First-principles data

A neutral Ag-site vacancy (VAg) in Ag2Au3SeS4 [C2/m] was studied in r²SCAN, where its net moment change per monovacancy (ΔM_vac) equals 0.00 Bohr magnetons. A neutral Ag vacancy in AgCuS [Cmcm] was studied in r²SCAN, where its net moment change per monovacancy (ΔM_vac) equals 0.00 Bohr magnetons.